DFT results

At the PET-OMAD-S (machine-learned potential) level, AuPd (R-3m, No. 166) (-1% (10-10) biaxial strain) shows a strain energy of 1.933 meV atom⁻¹ and an average in-plane normal stress (+ tensile, − compressive) of -2.003 GPa.
According to DFT-HSE06, ScAlN2 (P4/mmm) (+1.5% shear strain between [100] and [001]) has a calculated energy gap of 1.80 eV.
At the MS2 level, AlInO3 (Pm-3m, No. 221) shows a formation enthalpy of -2.06 eV/atom.
According to SevenNet-l3i5 (machine-learned potential), Ni2Co3Si10 (Immm, No. 71) (-3% (100) biaxial strain) has a strain energy of 16.18 meV atom⁻¹ and an average in-plane normal stress (+ tensile, − compressive) of -7.147 GPa.
At the optB86b-vdW level, Y2Sc3N5 (I4/mmm, No. 139) shows a formation enthalpy of -2.03 eV/atom.
At the DFT-HSE06 level, tetragonal TiPbO3 (under uniaxial strain of +3.6% in the [001] direction, other dimensions fixed) shows a calculated smallest direct gap of 3.883 eV.
At the DFT (LDA) level, NaLi3H4 (Pmmm) (-1.5% biaxial strain in the (100) plane) shows an electron band mass of 0.35 m_e.
According to DFT-PBE, a sheet of InBiSnTe4 (remark: doubtful) has an electron affinity χ of 4.54 eV.
According to DFT-PBE, HfPbLa2O6 (R-3, No. 148) has an atomic volume of 16.6 Å³ per atom.
At the r²SCAN+rVV10 level, ordered Si0.5Ge0.5 (I-4m2, No. 119) (in the SiSn lattice) shows a density of states within about 0.2 eV of the Fermi energy of 0.444 states/eV per atom and an average vF of 11.86 10⁵ m/s.
At the DFT-PBE level, ordered GeS0.5Se1.5 (C2, No. 5) shows an a-axis length of 11.10 Å, a b of 6.075 Å, a lattice constant c of 5.953 Å, a density of 4.002 g/cm³, a mean nearest-neighbour distance of 2.331 Å and a β angle of the conventional unit cell of 121.1 °.
At the EAM (force field) level, AuNi (R-3m, No. 166) (-1% (0001) biaxial strain) shows a strain energy of 1.965 meV atom⁻¹ and an average in-plane normal stress (+ tensile, − compressive) of -2.248 GPa.